DFT results

| formula | space group | case | functional | remark | result |
|---|---|---|---|---|---|
| SiO2-covered 4H-SiC(1-100) | - | Si atom (bonded to 2 O at 1.63 to 1.69 Å and 1 C at 2.15 Å; 2.6 Å from the defect's centre; 1.5 Å into the amorphous SiO2 from the interface) at interstitial C (charge 0; 0.9 Å into the 4H-SiC from the interface) in a stack | HSE06 ΔSCF | atoms' shifts narrowly missed their lab check; one small model of the interface; includes a wider rearrangement of the stack; atoms move off their sites; the frozen core made Si's shifts 12% too large in test molecules; includes this model's interface dipole | core-level Si 2p binding-energy shift (relative to the mean line inside the 4H-SiC without the defect) -0.09 eV |
| diamond-cubic Ge | - | Si_Ge–In_Ge center, at the measured lattice, charge -1, atom: Si with 3 Ge at 2.39 Å and 1 In at 2.52 Å, part of the defect | HSE06 ΔSCF on r2SCAN geometries | such values missed their lab check; one k-point can split like atoms by about 0.3 eV; the frozen core may make Si's shifts 10 to 20% too large | core-level Si 2p binding-energy shift (relative to Si on Ge's site at charge 0) -0.70 eV |
| SiO2/GaN stack with interfaces on the polar GaN faces | - | Si atom (bonded to 3 O at 1.57 to 1.67 Å and 1 N at 1.80 Å; 2.1 Å from the defect's centre; 1.1 Å into the amorphous SiO2 from the interface at the N face (000-1) of GaN) at an O vacancy (charge +2; 1.3 Å into the amorphous SiO2 from the interface at the N face (000-1) of GaN) in a stack | r2SCAN ΔSCF on HSE06 geometries | atoms' shifts narrowly missed their lab check; one small model of the interface; includes a wider rearrangement of the stack; the frozen core made Si's shifts 12% too large in test molecules | core-level Si 2p binding-energy shift (relative to the same atom without the defect) 1.33 eV |
| Si(001) with an overlayer of SiO2 | - | Si atom (bonded to 1 H at 1.45 Å and 3 O at 1.62 to 1.65 Å; bonded to the added H; 1.9 Å into the amorphous SiO2 from the interface) at a regular Si-Si bond with added 2 H (charge 0; 1.2 Å into the amorphous SiO2 from the interface) in a stack | r2SCAN ΔSCF on HSE06 geometries | atoms' shifts narrowly missed their lab check; one small model of the interface; the frozen core made Si's shifts 12% too large in test molecules | core-level Si 2p binding-energy shift (relative to the same atom without the defect) 0.40 eV |
| monoclinic HfO2(001) on amorphous SiO2 | - | Si atom (bonded to 4 O at 1.58 to 1.80 Å; 3.1 Å from the defect's centre; 3.8 Å into the amorphous SiO2 from the interface) at an O vacancy (charge +2; 2.0 Å into the amorphous SiO2 from the interface) in a stack | r2SCAN ΔSCF on HSE06 geometries | atoms' shifts narrowly missed their lab check; one small model of the interface; atoms move off their sites; the frozen core made Si's shifts 12% too large in test molecules | core-level Si 2p binding-energy shift (relative to the mean line inside the amorphous SiO2 without the defect) 1.52 eV |
| SiO2-capped Si0.75Ge0.25(001) pseudomorphically strained to silicon | - | Si atom (bonded to 1 H at 1.50 Å and 4 O at 1.68 to 1.76 Å; bonded to the added H; 3.3 Å into the amorphous SiO2 from the interface) at interstitial H (charge -1; 4.5 Å into the amorphous SiO2 from the interface) in a stack | r2SCAN ΔSCF on HSE06 geometries | atoms' shifts narrowly missed their lab check; one small model of the interface; the alloy is an ordered stand-in; the frozen core made Si's shifts 12% too large in test molecules | core-level Si 2p binding-energy shift (relative to the same atom without the defect) -2.09 eV |
| ZrO2/SiO2 on a (001)-oriented silicon substrate | - | Si atom (bonded to 4 Si at 2.35 Å; 2.7 Å from the defect's centre; 7.1 Å into the Si from the Si/SiO2 interface at the channel's lower face) at interstitial H (charge -1; 7.4 Å into the Si from the Si/SiO2 interface at the channel's lower face) in a stack | r2SCAN ΔSCF on HSE06 geometries | atoms' shifts narrowly missed their lab check; one small model of the interface; the frozen core made Si's shifts 12% too large in test molecules | core-level Si 2p binding-energy shift (relative to the same atom without the defect) -0.46 eV |
| Si3N4/Al0.25Ga0.75N stack with interfaces on the polar Al0.25Ga0.75N faces | - | Si atom (bonded to 3 N at 1.74 to 1.82 Å and 1 Si at 2.44 Å; 1.8 Å from the defect's centre; 4.6 Å into the amorphous Si3N4 from the interface at the metal face (0001) of Al0.25Ga0.75N) at an N vacancy (charge +1; 5.3 Å into the amorphous Si3N4 from the interface at the N face (000-1) of Al0.25Ga0.75N) in a stack | HSE06 ΔSCF | atoms' shifts narrowly missed their lab check; one small model of the interface; includes a wider rearrangement of the stack; the frozen core made Si's shifts 12% too large in test molecules | core-level Si 2p binding-energy shift (relative to the same atom without the defect) -0.94 eV |
| alpha-Al2O3 | R-3c, No. 167 | Si_Al–Ga_Al center, charge +1, atom: Si with 6 O at 1.75 to 1.88 Å, part of the defect | HSE06 ΔSCF on r2SCAN geometries | such values missed their lab check; the frozen core may make Si's shifts 10 to 20% too large | core-level Si 2p binding-energy shift (relative to Si on Al's site at charge +1) -0.06 eV |
| Si2N2O on Si(001) | - | Si atom (bonded to 2 O at 1.58 to 1.66 Å and 2 N at 1.72 to 1.87 Å; 2.5 Å from the defect's centre; 1.4 Å into the amorphous Si2N2O from the interface) at a Si dangling bond (backed by two N and one O) (charge +1; 3.6 Å into the amorphous Si2N2O from the interface) in a stack | HSE06 ΔSCF | atoms' shifts narrowly missed their lab check; one small model of the interface; the frozen core made Si's shifts 12% too large in test molecules | core-level Si 2p binding-energy shift (relative to the same atom without the defect) 1.29 eV |
| 4H-SiC | - | Al_C defect, 4H polytype, charge -1, on the C site with 4 Si at 1.89 Å, atom: Si with 3 C at 1.89 Å and 1 Al at 2.18 Å, 2.2 Å from the defect | HSE06 ΔSCF on r2SCAN geometries | such values missed their lab check; metastable, as the same atoms form a lower defect; the frozen core may make Si's shifts 10 to 20% too large | core-level Si 2p binding-energy shift (relative to the same site in the perfect crystal) -1.76 eV; core-level Si 2p binding-energy shift (relative to the mean over Si's sites in the perfect crystal) -1.74 eV |
| cubic BAs | F-43m, No. 216 | V_B–Si_B center, charge -2, atom: Si with 4 As at 2.26 to 2.30 Å, part of the defect | HSE06 ΔSCF on r2SCAN geometries | such values missed their lab check; one k-point can split like atoms by about 0.3 eV; the frozen core may make Si's shifts 10 to 20% too large | core-level Si 2p binding-energy shift (relative to Si on B's site at charge +1) -1.40 eV |
| strained Si pseudomorphic on Si0.75Ge0.25(001) | - | Si atom (bonded to 4 Si at 2.36 to 2.37 Å; 2.5 Å from the defect's centre; 0.7 Å into the Si from the interface) at interstitial H (charge -1; 1.9 Å into the Si from the interface) in a stack | HSE06 ΔSCF | atoms' shifts narrowly missed their lab check; one small model of the interface; the frozen core made Si's shifts 12% too large in test molecules; includes this model's interface dipole | core-level Si 2p binding-energy shift (relative to the mean line inside the Si0.75Ge0.25 without the defect) -0.35 eV |
| Si(001) with an overlayer of Si4O5N2 | - | Si atom (bonded to 1 F at 1.62 Å and 3 Si at 2.34 to 2.46 Å; bonded to the added F; 1.2 Å into the Si from the interface) at an O vacancy with added 2 F (charge 0; 1.5 Å into the amorphous Si4O5N2 from the interface) in a stack | HSE06 ΔSCF | atoms' shifts narrowly missed their lab check; one small model of the interface; the frozen core made Si's shifts 12% too large in test molecules | core-level Si 2p binding-energy shift (relative to the same atom without the defect) 0.16 eV |
| HfO2/SiO2 on Si0.75Ge0.25(001) strained to Si | - | Si atom (bonded to 1 Cl at 2.07 Å, 2 Si at 2.36 to 2.43 Å and 1 Ge at 2.41 Å; bonded to the added Cl; 0.5 Å into the Si0.75Ge0.25 from the Si0.75Ge0.25/SiO2 interface at the channel's upper face) at a Si dangling bond (backed by two Si and one Ge) with added Cl (charge 0; 0.5 Å into the amorphous SiO2 from the Si0.75Ge0.25/SiO2 interface at the channel's upper face) in a stack | HSE06 ΔSCF | atoms' shifts narrowly missed their lab check; one small model of the interface; the alloy is an ordered stand-in; the frozen core made Si's shifts 12% too large in test molecules | core-level Si 2p binding-energy shift (relative to the same atom without the defect) 0.73 eV |
| pseudomorphic Si0.5Ge0.5 on Si(001) | - | Si atom (bonded to 3 Si at 2.35 to 2.42 Å; 3.5 Å from the defect's centre; 3.4 Å into the Si from the interface) at a Si vacancy (charge -2; 3.4 Å into the Si from the interface) in a stack | PBEsol ΔSCF on HSE06 geometries | atoms' shifts narrowly missed their lab check; one small model of the interface; the frozen core made Si's shifts 12% too large in test molecules | core-level Si 2p binding-energy shift (relative to the same atom without the defect) -0.75 eV; initial-state part of the Si 2p shift (relative to the same atom without the defect) -0.56 eV; final-state (screening) part of the Si 2p shift (relative to the same atom without the defect) -0.19 eV |
| Si(001) with an overlayer of HfO2 | - | Si atom (bonded to 1 O at 1.64 Å and 3 Si at 2.33 to 2.42 Å; bonded to the added O; 0.7 Å into the Si from the interface) at a Si dangling bond (backed by three Si) with added OH (charge 0; 0.5 Å into the amorphous HfO2 from the interface) in a stack | PBEsol ΔSCF on HSE06 geometries | atoms' shifts narrowly missed their lab check; one small model of the interface; the frozen core made Si's shifts 12% too large in test molecules | core-level Si 2p binding-energy shift (relative to the mean line inside the Si without the defect) 0.49 eV; initial-state part of the Si 2p shift (relative to the mean line inside the Si without the defect) 0.22 eV; final-state (screening) part of the Si 2p shift (relative to the mean line inside the Si without the defect) 0.27 eV |
| SiO2 film on Si3N4 | - | Si atom (bonded to 1 O at 1.62 Å and 3 N at 1.68 to 1.77 Å; bonded to the added O; 2.2 Å into the amorphous Si3N4 from the interface) at interstitial O (charge 0; 2.4 Å into the amorphous Si3N4 from the interface) in a stack | r2SCAN ΔSCF on HSE06 geometries | atoms' shifts narrowly missed their lab check; one small model of the interface; atoms move off their sites; the frozen core made Si's shifts 12% too large in test molecules | core-level Si 2p binding-energy shift (relative to the mean line inside the amorphous Si3N4 without the defect) 0.54 eV |
| wurtzite AlN | P6_3mc, No. 186 | Si_Al–Si_Al center, charge 0, atom: Si with 4 N at 1.71 to 1.80 Å, part of the defect | r2SCAN ΔSCF | such values missed their lab check; the frozen core may make Si's shifts 10 to 20% too large | core-level Si 2p binding-energy shift (relative to Si on Al's site at charge +1) -0.89 eV; initial-state part of the Si 2p shift (relative to Si on Al's site at charge +1) -0.88 eV; final-state (screening) part of the Si 2p shift (relative to Si on Al's site at charge +1) -0.01 eV |
| Si(001) with an overlayer of Si3N4 | - | Si atom (bonded to 4 N at 1.68 to 1.79 Å; 2.3 Å from the defect's centre; 1.0 Å into the amorphous Si3N4 from the interface) at interstitial H (charge +1; 0.4 Å into the Si from the interface) in a stack | r2SCAN ΔSCF on HSE06 geometries | atoms' shifts narrowly missed their lab check; one small model of the interface; the frozen core made Si's shifts 12% too large in test molecules; includes this model's interface dipole | core-level Si 2p binding-energy shift (relative to the mean line inside the Si without the defect) 2.87 eV |
| amorphous Hf0.5Zr0.5O2 on amorphous SiO2 | - | Si atom (bonded to 4 O at 1.58 to 1.70 Å; 2.3 Å from the defect's centre; 0.9 Å into the amorphous SiO2 from the interface) at interstitial H (charge +1; 1.7 Å into the amorphous SiO2 from the interface) in a stack | PBEsol ΔSCF on HSE06 geometries | atoms' shifts narrowly missed their lab check; one small model of the interface; the frozen core made Si's shifts 12% too large in test molecules | core-level Si 2p binding-energy shift (relative to the mean line inside the amorphous SiO2 without the defect) -0.10 eV; initial-state part of the Si 2p shift (relative to the mean line inside the amorphous SiO2 without the defect) 0.29 eV; final-state (screening) part of the Si 2p shift (relative to the mean line inside the amorphous SiO2 without the defect) -0.39 eV |
| hexagonal BN | - | Si_B–N_B center, at the measured lattice, charge +1, atom: Si with 4 N at 1.66 to 1.94 Å, part of the defect | r2SCAN ΔSCF | such values missed their lab check; the frozen core may make Si's shifts 10 to 20% too large | core-level Si 2p binding-energy shift (relative to Si on B's site at charge +1) 0.09 eV; initial-state part of the Si 2p shift (relative to Si on B's site at charge +1) 0.15 eV; final-state (screening) part of the Si 2p shift (relative to Si on B's site at charge +1) -0.06 eV |
| cubic Y2O3 | Ia-3, No. 206 | Si_Y–Hf_Y center, charge -2, on the Y site with 6 O at 2.25 to 2.33 Å and the Y site with 6 O at 2.28 Å, atom: Si with 2 O at 1.77 to 1.81 Å, part of the defect | HSE06 ΔSCF on r2SCAN geometries | such values missed their lab check; the frozen core may make Si's shifts 10 to 20% too large | core-level Si 2p binding-energy shift (relative to Si on Y's site at charge +1) -4.23 eV |
| monoclinic HfO2 | P2_1/c, No. 14 | Si_Hf–Si_Hf center, charge -2, atom: Si with 3 O at 1.76 to 1.81 Å, part of the defect | HSE06 ΔSCF on r2SCAN geometries | such values missed their lab check; the frozen core may make Si's shifts 10 to 20% too large | core-level Si 2p binding-energy shift (relative to Si on Hf's site at charge 0) -3.16 eV |